Relaxed structures from a DFT study of the aqueous equilibrium [Bi(C6H4O2)(H2O)3]⁺ + C6H4O2²⁻ ⇌ [Bi(C6H4O2)2(H2O)]⁻ + 2 H2O; ligand, in any protonation state: catecholate

They can include metastable forms and fragments. Learned potentials proposed many of the starting structures.

A dissolved species (1 Bi, 12 C, 8 H and 4 O atoms, charge -1, singlet), relaxed in B3LYP-D4 in a continuum of water:
25
pbc="F F F"
Bi 1.222 -2.232 0.694
O -0.798 -1.439 1.052
C -0.874 -0.456 1.976
C -2.074 0.216 2.234
C -2.124 1.245 3.187
C -0.968 1.605 3.884
C 0.241 0.939 3.634
C 0.308 -0.097 2.691
O 1.436 -0.777 2.437
H -2.969 -0.076 1.678
H -3.069 1.76 3.377
H -0.999 2.407 4.627
H 1.151 1.212 4.176
O 0.386 -2.548 -1.406
C 0.558 -1.482 -2.202
C 0.002 -1.395 -3.487
C 0.228 -0.27 -4.292
C 1.011 0.787 -3.817
C 1.569 0.721 -2.531
C 1.349 -0.397 -1.718
O 1.862 -0.477 -0.47
H -0.607 -2.228 -3.85
H -0.211 -0.224 -5.292
H 1.191 1.667 -4.44
H 2.179 1.541 -2.142

A dissolved species with 12 outer waters (1 Bi, 12 C, 32 H and 16 O atoms, charge -1, singlet), relaxed in B3LYP-D4 in a continuum of water:
61
pbc="F F F"
Bi 0.135 0.002 0.188
O -1.737 1.046 0.702
C -1.653 1.924 1.73
C -2.727 2.752 2.074
C -2.606 3.661 3.135
C -1.409 3.746 3.852
C -0.328 2.918 3.517
C -0.439 2.001 2.465
O 0.557 1.158 2.125
H -3.654 2.678 1.5
H -3.451 4.305 3.393
H -1.31 4.456 4.678
H 0.612 2.969 4.072
O -0.786 0.078 -1.914
C -0.503 1.215 -2.58
C -1.062 1.517 -3.827
C -0.715 2.703 -4.49
C 0.191 3.593 -3.905
C 0.752 3.304 -2.654
C 0.411 2.125 -1.983
O 0.933 1.824 -0.769
H -1.766 0.81 -4.272
H -1.156 2.926 -5.465
H 0.464 4.519 -4.419
H 1.459 3.992 -2.182
O 0.357 -3.664 -0.158
H 0.298 -3.093 -0.956
H -0.218 -3.261 0.533
O 3.07 -1.765 2.853
H 3.224 -0.844 2.53
H 3.038 -2.319 2.039
O 3.306 0.865 2.017
H 2.363 1.118 2.133
H 3.439 0.861 1.039
O -3.286 -1.227 0.903
H -2.867 -0.336 0.883
H -2.581 -1.791 1.296
O -2.068 -3.601 -3.099
H -2.127 -4.364 -2.504
H -2.508 -2.858 -2.609
O 3.007 -1.659 -1.727
H 3.07 -2.242 -0.936
H 2.132 -1.871 -2.108
O -1.166 -2.707 1.958
H -0.58 -2.174 2.565
H -1.453 -3.47 2.482
O 0.46 -1.229 3.54
H 1.387 -1.522 3.35
H 0.441 -0.321 3.159
O 2.91 -3.276 0.536
H 1.957 -3.499 0.333
H 3.389 -4.118 0.521
O -3.088 -1.383 -1.882
H -3.225 -1.426 -0.906
H -2.297 -0.797 -1.973
O 0.342 -2.275 -2.625
H -0.073 -1.39 -2.478
H -0.406 -2.841 -2.923
O 3.532 0.898 -0.772
H 2.67 1.363 -0.854
H 3.343 -0.003 -1.129

A dissolved species with 12 outer waters (1 Bi, 12 C, 34 H and 17 O atoms, charge -1, singlet), relaxed in B3LYP-D4 in a continuum of water:
64
pbc="F F F"
Bi -0.363 1.868 0.25
O 0.828 1.479 -1.693
C 0.192 0.73 -2.61
C 0.774 0.387 -3.837
C 0.064 -0.39 -4.764
C -1.234 -0.82 -4.471
C -1.823 -0.488 -3.243
C -1.116 0.272 -2.306
O -1.621 0.546 -1.079
H 1.787 0.734 -4.055
H 0.529 -0.652 -5.718
H -1.793 -1.42 -5.194
H -2.83 -0.831 -2.994
O 0.457 0.061 1.262
C -0.437 -0.65 2.001
C -0.134 -1.929 2.478
C -1.083 -2.645 3.225
C -2.331 -2.076 3.493
C -2.639 -0.793 3.022
C -1.702 -0.063 2.276
O -1.944 1.161 1.788
H 0.844 -2.36 2.254
H -0.84 -3.646 3.589
H -3.074 -2.63 4.072
H -3.613 -0.342 3.227
O 2.191 2.579 0.839
H 2.352 2.174 1.728
H 2.743 2.046 0.214
O 3.38 0.996 -1.093
H 3.202 0.092 -0.75
H 2.502 1.216 -1.497
O 2.273 -1.395 -0.134
H 1.739 -1.88 -0.808
H 1.608 -0.874 0.381
O 0.607 -2.716 -1.912
H 0.526 -2.213 -2.739
H -0.246 -2.559 -1.443
O -4.463 1.999 1.583
H -4.437 2.967 1.541
H -3.514 1.719 1.722
O -4.357 0.755 -0.911
H -4.496 1.238 -0.064
H -3.374 0.712 -0.997
O 2.305 1.059 3.088
H 1.663 0.583 2.517
H 3.111 0.489 3.097
O 4.54 -0.571 3.107
H 5.256 -0.176 2.586
H 4.277 -1.383 2.602
O 1.766 5.155 0.056
H 2.575 5.684 0.116
H 2.006 4.272 0.427
O -4.572 -1.983 -0.377
H -4.583 -1.014 -0.553
H -3.616 -2.195 -0.371
O 3.667 -2.763 1.725
H 4.38 -3.248 1.284
H 3.152 -2.33 0.993
O -1.712 -2.184 -0.433
H -1.412 -2.346 0.477
H -1.701 -1.203 -0.52
O 1.228 4.099 -2.518
H 1.428 4.54 -1.665
H 1.107 3.155 -2.269
